Compound, Symmetry, System, measured, Method, Remark, Result
Ni5Ru3, "Cmmm, #65", -, -, PBEsol+DMFT, -, largest lasting moment of a d shell in the paramagnet 0.269 μB; largest instantaneous moment of a d shell 1.571 μB; mass enhancement of the quasiparticles 1.536
CrVTi3N5, "R3m, #160", +2% biaxial strain parallel to (0001), -, HSE06 hybrid DFT, doubtful, volume 9.5 Å³/atom
Sc4RuCo, P4/mmm, -, -, optPBE-vdW, -, formation energy -0.38 eV/atom
XeC2O4F2, "C2/m, #12", 6 GPa, -, rVV10, -, lattice constant a 5.920 Å; lattice constant b 9.199 Å; lattice constant c 4.420 Å; density 3.565 g/cm³; mean distance to the nearest neighbour 1.462 Å; shortest distance from O to its first shell of neighbours 1.170 Å
C12H14Ru, P212121, at 1.5 GPa, -, HSE06+D3(BJ), -, computed smallest direct gap 4.171 eV
Fe3GaN, Cmcm, +1% biaxial strain in the (001) plane, -, r2SCAN meta-GGA, -, lattice constant a 2.842 Å; lattice constant b 10.14 Å; lattice constant c 7.641 Å; density 7.581 g/cm³; mean distance to the nearest neighbour 2.047 Å; shortest distance from Ga to its first shell of neighbours 2.480 Å
Pt2InYO7, "Imma, #74", -, -, DFT (PBEsol), -, bulk modulus 211 GPa
AlPdAg2Sc4, "R-3m, #166", -, -, HSEsol+SOC, -, volume 18.9 Å³/atom
CoV2, "I4/mcm, #140", -, -, HSE06 hybrid DFT, without LO-TO splitting, highest zone-center phonon frequency 358 cm-1
cubic double perovskite CdWSr2O6, "Fm-3m, #225", -, -, r²SCAN+D3(BJ), -, volume 13.8 Å³/atom
ZnHf5, "P4/mmm, #123", -, -, WC, -, density of states within about 0.2 eV of the Fermi level 1.163 states/eV per atom
CdSe (cadmium selenide), "R3m, #160", -, "CdSe (P63mc): Poisson's ratio = 0.37, longitudinal speed of sound = 3.86 km/s (single crystal, 300 K, piezoelectrically active mode), transverse speed of sound = 1.54 km/s (single crystal, 300 K, piezoelectrically active shear mode), Debye temperature = 181.7 K (at 0 K)", N12, -, elastic constant C33 81.43 GPa; elastic constant C44 12.55 GPa; Poisson's ratio (Hill average) 0.352; longitudinal speed of sound in a polycrystal 3.534 km/s; transverse speed of sound in a polycrystal 1.690 km/s; elastic Debye temperature 185.3 K
Sc6PBi5, "C2/m, #12", -, -, HSE06 hybrid DFT, -, computed band gap 0.00 eV
ReRb2CsO4, "I-4, #82", -, -, PET-OMat-S (machine-learned potential), -, volume 23.4 Å³/atom
ZrMgNa2SeS3, "Pm, #6", -, -, HSE06 hybrid DFT, -, volume 20.9 Å³/atom
In16MgCa3, "Pm, #6", -, -, DFT (PBEsol), -, density 6.315 g/cm³; mean distance to the nearest neighbour 3.032 Å; lattice constant a 6.272 Å; lattice constant b 6.064 Å; lattice constant c 13.70 Å; β of the conventional cell 90.94 °
MnMoO4 (manganese molybdate), "P4/nbm, #125", same cell size and shape as CaMoO4, -, HSE06 hybrid DFT, -, largest spin moment on one atom 4.657 μB; median energy of the optical transitions 8.014 eV
Ga3Ra2BaSi3H3, "R3, #146", -, -, LAK, -, hole mass (harmonic mean over directions) 0.626 m_e
Na2ScBiSe2S2, P2/m, +1% biaxial strain in the (001) plane, -, SevenNet-0+D3(BJ) (machine-learned potential), -, "energy relative to the unstrained cell 1.211 meV/atom; mean in-plane stress, positive in tension 0.837 GPa"
BaNb2O6 (barium metaniobate), "Pbcn, #60", -, -, MACE-MPA-0 (machine-learned potential), -, lowest optical phonon at the zone centre (negative if imaginary) 49.41 cm⁻¹
B5AlN4P2, R3, -0.5% biaxial strain in the (0001) plane, -, AM05, -, hole mass (harmonic mean over directions) 0.813 m_e
Al5PtCoTa, "Pmm2, #25", same cell size and shape as TaCoNiAl5, -, DFT (PBEsol), -, computed band gap 0.00 eV
SnCu8Ge, "P422, #89", uniaxially strained by +1% along [110], -, r²SCAN+SOC, -, volume 14.1 Å³/atom
Cd4Se3Te, Cm, -1.2% biaxial strain in the (100) plane, -, Stillinger-Weber (force field), -, "energy relative to the unstrained cell 2.696 meV/atom; mean in-plane stress, positive in tension -1.257 GPa"